Calculated properties

[r²SCAN] CsTlPbF4 (I4mm, tetragonal): number of electrons in occupied 5p states per Cs atom = 5.9, occupied Cs 5p band center relative to the valence band maximum = -7.56 eV, number of electrons in occupied 6s states per Tl atom = 1.9, occupied Tl 6s band center relative to the valence band maximum = -3.79 eV, number of electrons in occupied 6p states per Tl atom = 0.4, occupied Tl 6p band center relative to the valence band maximum = -3.65 eV
[r²SCAN] LaSn4 (Imma, orthorhombic): number of electrons in occupied 5d states per La atom = 2.3, lanthanum 5d band centre (filled states only, Fermi level at zero) = -2.65 eV, number of electrons in occupied 4f states per La atom = 0.2, lanthanum 4f band centre (filled states only, Fermi level at zero) = -1.24 eV, number of electrons in occupied 5s states per Sn atom = 1.5, tin 5s band centre (filled states only, Fermi level at zero) = -6.95 eV